DFT results

We ran HSE06+D3(BJ) on Bi substituting for Se (site 3 of 3) in In4Se3S (P63mc) (1 in 18) and found that its computed largest energy gap near the Fermi level is 0.996 eV and its computed electronic gap between occupied and empty levels is 0.000 eV.
When the (110) PtV2 surface (I4/mmm) (film 9.3 angstroms in thickness) is calculated with HSE06 hybrid DFT, the computed E_g is 0.00 eV.